Simulation summary

Crystal, Space group, System, Functional, Remark, Result
β-Si3N4(0001) with 6.0 NH2 and 6.0 NH per nm², -, "band of the antisymmetric C-H stretch of CH3 bonded to O (4 modes per cell) at the reacting site after the step N-H* + SiPh(OMe)3 → N-SiPh(OMe)2* + MeOH, 1.5 nm² cell", r2SCAN+rVV10, such values missed their lab check in r2SCAN+rVV10; the product may have lower forms, harmonic wavenumber (intensity-weighted mean) 3068 cm-1; anharmonic wavenumber (Morse estimate) 2937 cm-1; harmonic wavenumber with D in place of H 2276 cm-1
"dried amorphous SiO2 with strained, exposed Si sites and 1.4 free OH/nm²", -, "band of the bend of OH bonded to Si (one mode per cell) at the reacting site before the step O-H* + HfCl4 → O-HfCl3* + HCl, cell area 1.5 nm²", rev-vdW-DF2, "such values missed their lab check in r2SCAN+rVV10; one small patch, and a learned potential made the glass", harmonic wavenumber 835 cm-1
germanium (Ge), -, "F_i-Al_Ge complex, at the measured lattice, charge 0, C1 but nearly Cs symmetry, local vibrational mode: the 2nd highest of 4, an asymmetric Ge-Al-Ge stretch", GGA-PBEsol, the cell may be too small, "harmonic wavenumber (64-site cell, one k-point) 396 cm-1"
pristine Ir(111), -, "band of the umbrella of CH3 bonded to N (mixed with the antisymmetric deformation of CH3 bonded to Si; 2 modes per cell) at the reacting site after the step SiMe3* → SiMe2* + Me* (earlier: SiMe3(NMe2) dissociates at its bond to NMe2), cell area 1.0 nm²", r2SCAN+rVV10, such values missed their lab check in r2SCAN+rVV10; the product may have lower forms, harmonic wavenumber (intensity-weighted mean) 1438 cm-1; harmonic wavenumber with D in place of H 1104 cm-1
gallium(III) nitride (GaN), -, "N_i-B_Ga complex, charge +2, Cs symmetry, local vibrational mode: the 4th highest of 11", r²SCAN, -, harmonic wavenumber 935 cm-1; harmonic wavenumber (¹⁵N in place of ¹⁴N at the defect's N) 917 cm-1
gallium(III) arsenide (GaAs), -, "V_Ga-B_Ga complex, charge -1, Cs symmetry, local vibrational mode: the 3rd highest of 3", HSE06 at r2SCAN's lattice, -, "harmonic wavenumber (64-site cell, one k-point) 504 cm-1"
amorphous InGaZnO4 with 6.9 OH per nm², -, "band of the antisymmetric deformation of SiH3 bonded to O (the lower in wavenumber of 2 such; one mode per cell) at the reacting site before the step O-SiH3* + H2O → O-SiH2(OH)* + H2 (earlier: SiH3(NiPr2) binds at O-H and loses NiPr2 as HNiPr2), 1.2 nm² cell", rev-vdW-DF2, "such values missed their lab check in r2SCAN+rVV10; one small patch, and a learned potential made the glass", harmonic wavenumber 910 cm-1
2H-tungsten diselenide, -, "H_i-Re_W complex, 2H polytype, at the measured lattice, charge 0, C2v symmetry, local vibrational mode: the 3rd highest of 3, a bend or wag of H across its bonds to W and W", r²SCAN, -, harmonic wavenumber 871 cm-1; harmonic wavenumber (D in place of the defect's H) 618 cm-1
4H-SiC, P63mc, "Cl on C's site next to Mg on Si's site, 4H polytype, charge +1, Cs symmetry, local vibrational mode: the only one, mostly of atoms other than the defect's Mg", PBEsol at r2SCAN's lattice, the structure may be metastable in r2SCAN; may lie within the host's longitudinal optical band, harmonic wavenumber 953 cm-1
"Si(100)-(2×1) with coadsorbed OH and H (one pair per dimer, all OH along one edge of the dimer row)", -, "band of the antisymmetric Mo-O stretch of O bonded to Mo (one mode per cell) at the reacting site before the step O-H* + O-MoO2Cl* → (O)2MoO2* + HCl (earlier: MoO2Cl2 binds at O-H and loses Cl as HCl), cell area 1.2 nm²", GGA-PBEsol, another conformer than in r2SCAN+rVV10, harmonic wavenumber 951 cm-1
tungstenite (tungsten disulphide), "P63/mmc, No. 194", "V_S-N_S complex, 2H polytype, at the measured lattice, charge +1, C3v symmetry, local vibrational mode: the 2nd highest of 2", r²SCAN, -, harmonic wavenumber 496 cm-1; harmonic wavenumber (¹⁵N in place of ¹⁴N at the defect's N) 484 cm-1
hafnon (hafnium orthosilicate), -, "P_Si-N_O complex, charge 0, Cs symmetry, local vibrational mode: the highest of 2, mainly a stretch of P-N", HSE06 at r2SCAN's lattice, "its lab check passed, but had no case like this", harmonic wavenumber 1208 cm-1
"hydroxylated monoclinic HfO2(-111), with 2.3 terminal OH and 2.3 bridging OH per nm²", -, "band of the antisymmetric Mo-C stretch of C bonded to Mo and O (the lower in wavenumber of 2 such; 2 modes per cell) at the reacting site after the step Mo(CO)6 → Mo(CO)5* + CO, 1.3 nm² cell", GGA-PBEsol, such values missed their lab check in r2SCAN+rVV10; the product may have lower forms, harmonic wavenumber (intensity-weighted mean) 377 cm-1
pristine Ru(0001), -, "band of the bend of CH bonded to two C and Ru (mixed with the C-C stretch of CH bonded to two C and Ru; the 4th highest in wavenumber of 7 such; 6 modes per cell) at the reacting site after the step RuCp2 → Ru(C5H5)* + C5H5*, cell area 1.0 nm²", GGA-PBEsol, such values missed their lab check in r2SCAN+rVV10; the product may have lower forms, harmonic wavenumber (intensity-weighted mean) 1018 cm-1
zinc-blende SiGe, F-43m, "interstitial O next to interstitial O, an ordered alloy, charge 0, Cs symmetry, local vibrational mode: the 3rd highest of 7, shared by the defect's O and O", RPBE at r2SCAN's lattice, -, "harmonic wavenumber (64-site cell, one k-point) 573 cm-1"
"hydroxylated α-Al2O3(0001), with 15.3 bridging OH per nm²", -, "band of the bend of OH bonded to two Al (the highest in wavenumber of 4 such; one mode per cell) at the reacting site before the step Ru(chd)(CO)3 → Ru(chd)(CO)2* + CO (chd = 1,3-cyclohexadiene), 1.4 nm² cell", r2SCAN+rVV10, such values missed their lab check in r2SCAN+rVV10, harmonic wavenumber 969 cm-1; harmonic wavenumber with D in place of H 727 cm-1